Computed values

A neutral Hf-on-Zr antisite (site 1 of 4) in Hf3Zr4TiN8 (Cm) (48-atom cell, from the pure elements) was studied in DFT-PBEsol, where its ΔE_f equals 0.08 eV.

A neutral Ti vacancy (V_Ti) (site 1 of 2) in tantalum niobium titanium carbide Ta₃NbTi₂C₆ (P3m1, No. 156) (48-atom supercell, elemental reference states) was studied in r2SCAN+SOC (remark: doubtful: it includes the strain energy of another functional's geometry), where its ΔE_f equals 6.60 eV.

Within rVV10, neutral antisite Se on the S sublattice (Se_S) (site 1 of 4) in ordered SnS₁.₆Se₀.₄ (P3̄m1, No. 164) (45-atom supercell, elemental reference states) is found to have a ΔE_f of 0.30 eV.

Within DFT-PBEsol, neutral antisite Sr on the Ba sublattice (Sr_Ba) in barium strontium silicide BaSrSi (Pnma, No. 62) (24-atom supercell, elemental reference states) is found to have a ΔE_f of 0.03 eV.

Within DFT (r2SCAN), a neutral As vacancy in SrBeAsH (P3m1) (36-atom cell, from the pure elements) is found to have a ΔE_f of 4.72 eV.

Within r2SCAN+D3(BJ), neutral interstitial Sn (Snᵢ) in zirconium titanium tin sulfide ZrTi₂SnS₈ (P2/m, No. 10) (24-atom supercell, elemental reference states) is found to have a ΔE_f of 0.54 eV.

A neutral Cu interstitial defect (Cuᵢ) in ruthenium bromide RuBr₃ (P6₃/mcm, No. 193) (24-atom supercell, Ru-rich conditions) was studied in hybrid DFT (HSE06) (remark: doubtful: it includes the strain energy of another functional's geometry), where its ΔE_f equals -0.47 eV.

A neutral As vacancy (V_As) in AlB₃P₃As (Pm, No. 6) (32-atom supercell, elemental reference states) was studied in MACE-MPA-0 (machine-learned potential), where its ΔE_f equals 1.50 eV.

Within DFT (r2SCAN), neutral antisite Ga on the In sublattice (Ga_In) in ordered In₀.₅Ga₀.₅F₃ (P3̄1c, No. 163) (48-atom supercell, elemental reference states) is found to have a ΔE_f of -0.08 eV.

Neutral antisite Ag on the Pt sublattice (Ag_Pt) (next to 3 Ag and 9 Pt) in Pt-Ag compound Pt₃Ag (C2/m, No. 12) (36-atom supercell, Ag-rich conditions) was studied in DFT-PBEsol (remark: doubtful: it relaxed to a cell whose proportions differ from the given one's by over 8%), where its ΔE_f equals 0.23 eV.

A neutral S vacancy (V_S) (site 2 of 2) in Zn₇S₄Se₃ (R3, No. 146) (28-atom supercell, elemental reference states) was studied in DFT (LDA) (remark: doubtful: it includes the strain energy of another functional's geometry), where its ΔE_f equals 4.40 eV.

Within PET-OMat-S (machine-learned potential), neutral antisite Pt on the Zr sublattice (Pt_Zr) in Zr-V-Pt compound ZrVPt₆ (P4/mmm, No. 123) (32-atom supercell, elemental reference states) is found to have a ΔE_f of 3.51 eV.